Simulation summary

compound; system; functional; remark; electronic energy of the doublet relative to the quartet [eV]
gaseous NbO; name: niobium monoxide; PBE0-D3(BJ)//ωB97X-D3(BJ); the doublet is spin-contaminated, so the true gap may differ much; 0.58